{"compound": "rutile tin(IV) oxide", "space_group": "P42/mnm, no. 136", "system": "Mn atom occupying a Sn lattice site (Mn_Sn), charge -1, spin 2, about C2h symmetry, nucleus: Sn with 6 O at 2.00 to 2.08 Å, 3.71 Å from the atom with the most spin, mean of 2 alike", "method": "r2SCAN on HSE06 geometries", "remark": "rough, as it's sensitive to the k-mesh; the isotropic part lacks core polarization", "isotropic component of the tin-119 hyperfine tensor [MHz]": -38.6, "anisotropic part (A∥ − a)/2 of the ¹¹⁹Sn hyperfine interaction [MHz]": -1.10}